formula	case	functional	remark	change in the cell's outward dipole (with the products adsorbed, from the surface before the step) [e Å]
Si(100)(2×1) with two Cl atoms per dimer (one on each Si)	etch step (*Si)2(*SiCl)SiCl + HCl(g) → (*Si)2SiCl2 + *SiHCl (HCl breaking the Si-Si dimer bond; doped with P; P in place of a subsurface Si, two bonds from the site), 1.18 nm² slab model	r2SCAN+rVV10	a state is metallic, and so sensitive to the k-mesh; for very heavy doping, and the dopant's effect is uncertain by about 0.1 eV	0.00
non-crystalline SiO₂ with free OH at an areal density of 1.4 nm⁻²	etch step (*O)3Si(OH) + HF(g) → (*O)2SiF(OH) + *OH (HF breaking the Si-O back bond, with a neighbouring group of the surface as the proton's relay), Si center with Si-O distances of 1.62, 1.63, 1.65 and 1.66 Å before reaction, 1.63 Å bond cleaved, 1.45 nm² simulation cell	r2SCAN+rVV10	one patch of a glass that a learned potential made; one site of one small amorphous model; other bonds change too; the surface is metastable, as it has a lower form	-0.35